SnInCu3Ni3 (Pmm2), keeping the Ni3Au3InSn lattice by AM05 -> DOS within ~0.2 eV of EF 0.869 states/eV per atom, spin polarisation near the Fermi level -16.16 %, largest on-site spin moment 0.258 μ_B